Compound & Space group & Functional & Density [g/cm³] & Energy above competing phases [meV/atom] & Cohesive energy [eV/atom] \\
\hline
cubic Mg$_{6}$AsP$_{3}$ & Ia$\bar{3}$, #206 & r²SCAN+rVV10 & 2.37 & 2 & 3.26 \\